DFT results

Crystal & Symmetry & Case & Method & Electron injection barrier E$_{CBM}$ − E$_{F}$ at the junction with GaN(10$\bar{1}$0) (r2SCAN, HSE06-corrected band edges) [eV] & Φ$_{Bp}$ on GaN(10$\bar{1}$0) (r2SCAN, HSE06 band edges) [eV] \\
\hline
trigonal MgTa$_{4}$N$_{3}$ & P$\bar{3}$, #147 & - & r²SCAN with HSE06's edges & 1.95 & 1.25 \\
Ni4Be2Zn & I4mm & partner: GaN(10-10) & r²SCAN with HSE06's edges & 1.59 & 1.60 \\